Simulation summary

[r2SCAN-D4//ωB97X-D3(BJ)] gas-phase dissociation GeCl3(NEt2) → GeCl2(NEt2) + Cl (remark: not checked against measurements): 0 K bond dissociation energy = 3.61 eV
[ωB97M-V//ωB97X-D3(BJ)] gas-phase dissociation GaCl3(thf) → GaCl2(thf) + Cl, thf: tetrahydrofuran (remark: not checked against measurements): 0 K bond dissociation energy = 4.49 eV
[B2GP-PLYP-D3(BJ)//ωB97X-D3(BJ)] cleavage of the SiH(PH3)–H bond in gas-phase SiH2(PH3) (remark: not checked against measurements): 0 K bond dissociation energy = 3.12 eV
[PBE0-D3(BJ)//ωB97X-D3(BJ)] gas-phase dissociation InCl2(OPh) → InCl(OPh) + Cl (remark: not checked against measurements): 0 K bond dissociation energy = 3.56 eV